DFT results

## YCd3 (Fm-3m, #225)
r²SCAN + Boltzmann transport with electron-phonon scattering results
remark: this method missed its lab check
intrinsic (phonon-limited) resistivity ρ at 295 K: 14.5 uOhm cm
phonon-limited electron mean free path at 295 K, calculated as ρλ divided by the phonon-limited resistivity: 10.7 nm

## CoTe2 (P-3m1)
r²SCAN + Boltzmann transport with electron-phonon scattering results
remark: this method missed its lab check; without dispersion, so weakly bound layers or chains may lie too far apart
phonon-limited electrical resistivity along a at 295 K: 21.1 uOhm cm
electrical resistivity due to phonon scattering at 295 K, current along c: 51.5 uOhm cm
295 K lattice-scattering resistivity ρph (harmonic mean over the three principal axes): 26.3 uOhm cm
phonon-limited electron mean free path at 295 K, calculated as ρλ divided by the phonon-limited resistivity: 6.06 nm

## LiIr (P-6m2)
r²SCAN + Boltzmann transport with electron-phonon scattering results
remark: this method missed its lab check
phonon-limited electrical resistivity along a at 295 K: 6.41 uOhm cm
electrical resistivity due to phonon scattering at 295 K, current along c: 1700 uOhm cm
295 K lattice-scattering resistivity ρph (harmonic mean over the three principal axes): 9.59 uOhm cm
phonon-limited electron mean free path at 295 K, calculated as ρλ divided by the phonon-limited resistivity: 7.45 nm

## Li2IrIn (F-43m, #216)
RPBE + Boltzmann transport with electron-phonon scattering results
remark: the same calculation in r2SCAN missed its lab check
intrinsic (phonon-limited) resistivity ρ at 295 K: 8.60 uOhm cm
phonon-limited electron mean free path at 295 K, calculated as ρλ divided by the phonon-limited resistivity: 14.0 nm

## Ni2In3 (P-3m1, #164)
r²SCAN + Boltzmann transport with electron-phonon scattering results
remark: this method missed its lab check
phonon-limited electrical resistivity along a at 295 K: 6.37 uOhm cm
electrical resistivity due to phonon scattering at 295 K, current along c: 9.38 uOhm cm
295 K lattice-scattering resistivity ρph (harmonic mean over the three principal axes): 7.14 uOhm cm
phonon-limited electron mean free path at 295 K, calculated as ρλ divided by the phonon-limited resistivity: 20.5 nm